Simulation summary

Q: What does HISS give for Hf4Ti2PdSb (Pm)?
A: The average DOS within approximately ±0.4 eV of the Fermi level is 0.639 states/eV per atom and the ΔE_mix vs. Pm-3 Ti6PdSb and Pm-3 Hf6PdSb is 23.96 meV per atom.

Task: estimate the PBEsol result for the (010) surface of CsI2Br (Pnma) (13.1 Å film).
Answer: theoretical bandgap energy 1.96 eV

Task: estimate the HSE06 result for AuAg5 (10-10) (P-62m) (12.9 Å film) (remark: doubtful: it includes the strain energy of another functional's geometry).
Answer: surface energy σ 0.88 J/m²

Q: What does r2SCAN give for Y2Pd6In (P-3m1)?
A: The elastic stiffness c33 is 146.2 GPa, the elastic stiffness c44 is 8.82 GPa and the Poisson's ratio (Voigt–Reuss–Hill average) is 0.419.